At the optB86b-vdW level, tetragonal BaSbSe₂F (P4/nmm) shows a ρ of 5.56 g/cc and an energy relative to competing phases of 31 meV per atom.